Simulation summary

Task: estimate the HSE06 on r²SCAN geometries result for As_P substitutional defect at a 90° Shockley partial with P core in cubic indium phosphide (InP) (F-43m) (Burgers vector 1/6⟨112⟩, line along ⟨110⟩, glide plane (111), core structure: glide set, with the double-period reconstruction, one defect per 16.7 Å of line) (remark: the same calculation in r2SCAN missed its lab check in Si).
Answer: Eb to the dislocation (Eb > 0 attractive), EF − E_VBM = 0.55 eV 0.10 eV and Eb to the dislocation (Eb > 0 attractive), EF − E_VBM = 1.35 eV 0.10 eV

Q: What does DFT (r2SCAN) give for the V_Ga defect at the pure-edge Lomer dislocation with Ga core in cubic gallium arsenide (GaAs) (F-43m) (Burgers vector 1/2⟨110⟩, line along ⟨110⟩, glide plane (001), core structure: 5/7 ring, one defect per 16.0 Å of line) (remark: this method missed its lab check in Si; may be much too strong, as the cell's other dislocations add to the shear; includes the potential of a charged line, which depends on the cell; the crystal between the cell's cores is strongly sheared; a neighbour fills the vacancy at the core or in the bulk)?
A: The Eb to the dislocation (Eb > 0 attractive), EF − E_VBM = 0.24 eV is 1.96 eV and the Eb to the dislocation (Eb > 0 attractive), EF − E_VBM = 0.37 eV is 1.37 eV.

Task: estimate the dielectric-dependent r²SCAN hybrid on r²SCAN geometries result for interstitial N at the Si core of the vacancy-type Frank partial dislocation in hexagonal silicon carbide (SiC) (P6_3mc) (4H polytype, Burgers vector 1/4[0001], line along ⟨11-20⟩, fault plane (0001), lowest core structure found, one defect per 12.3 Å of line) (remark: the same calculation in r2SCAN missed its lab check in Si; the clean core has a lower form, which was corrected for).
Answer: Eb to the dislocation (q = 0, Eb > 0 attractive) 5.17 eV

Task: estimate the DFT (r2SCAN) result for 30° Shockley partial dislocation with an Hf interstitial in cubic silicon (Si) (Fd-3m) (Burgers vector 1/6⟨112⟩, line along ⟨110⟩, glide plane (111), core structure: glide set, with its core atoms paired along the line, one defect per 15.4 Å of line) (remark: this method missed its lab check).
Answer: Eb to the dislocation (Eb > 0 attractive), EF − E_VBM = 0.14 eV 0.61 eV and Eb to the dislocation (Eb > 0 attractive), EF − E_VBM = 0.73 eV 0.80 eV

Q: What does dielectric-dependent r²SCAN hybrid on r²SCAN geometries give for Y substituting for Al at an a-type threading edge dislocation (TED) in hexagonal aluminum nitride (AlN) (P6_3mc) (Burgers vector 1/3⟨11-20⟩, line along [0001], glide plane (1-100), core structure: 4 ring, one defect per 10.0 Å of line) (remark: the same calculation in r2SCAN missed its lab check in Si; the clean core has a lower form, which was corrected for)?
A: The Eb to the dislocation (q = 0, Eb > 0 attractive) is 3.85 eV.

Task: estimate the DFT (r2SCAN) result for N-site F at a full basal ⟨a⟩ screw dislocation in hexagonal gallium nitride (GaN) (P6_3mc) (Burgers vector 1/3⟨11-20⟩, line along ⟨11-20⟩, core structure: shuffle set, in the middle of a six-membered ring, one defect per 12.7 Å of line) (remark: this method missed its lab check in Si).
Answer: Eb to the dislocation (q = +2, Eb > 0 attractive) 1.40 eV, Eb to the dislocation (q = +1, Eb > 0 attractive) 2.03 eV and Eb to the dislocation (q = 0, Eb > 0 attractive) 2.62 eV

Q: What does DFT-PBEsol give for Ta-site Pd impurity at the mixed dislocation (b = 1/2⟨111⟩, character angle 71°) in cubic tantalum (Ta) (Im-3m) (Burgers vector 1/2⟨111⟩, line along ⟨111⟩, glide plane (110), one defect per 8.5 Å of line) (remark: the same calculation in r2SCAN missed its lab check)?
A: The binding energy to the dislocation (positive = attractive) is 0.32 eV.

Q: What does HSE06 on r²SCAN geometries give for substitutional Mn on the Ge site at the 90° Shockley partial dislocation in cubic germanium (Ge) (Fd-3m) (Burgers vector 1/6⟨112⟩, line along ⟨110⟩, glide plane (111), core structure: glide set, with the single-period reconstruction, one defect per 16.1 Å of line) (remark: the same calculation in r2SCAN missed its lab check in Si; the clean core has a lower form, which was corrected for; an electronic state is unsure)?
A: The dislocation binding energy with the Fermi level at the middle of the band gap, positive if attractive, defect charge -2 in the bulk and -1 at the dislocation core is 1.17 eV, the Eb to the dislocation (q = 0, Eb > 0 attractive) is 1.22 eV and the Eb to the dislocation (q = -1, Eb > 0 attractive) is 1.22 eV.

Q: What does DFT (r2SCAN) give for As_Al at the Al core of the perfect 60° dislocation in cubic aluminum arsenide (AlAs) (F-43m) (Burgers vector 1/2⟨110⟩, line along ⟨110⟩, glide plane (111), core structure: glide set, with a 5/7 ring and a single period, one defect per 16.1 Å of line) (remark: this method missed its lab check in Si)?
A: The Eb to the dislocation (Eb > 0 attractive), EF − E_VBM = 0.4 eV is 2.53 eV and the Eb to the dislocation (Eb > 0 attractive), EF − E_VBM = 1.21 eV is 3.21 eV.